DFT results

TiMnTe4 (P-3m1, no. 164), at 2 GPa; r2SCAN+rVV10; V/N: 25.6 Å3/atom
sodium nickel dioxide (P2_1/c, no. 14), applied [100]–[010] shear of +3%; r²SCAN; calculated bandgap energy: 0.27 eV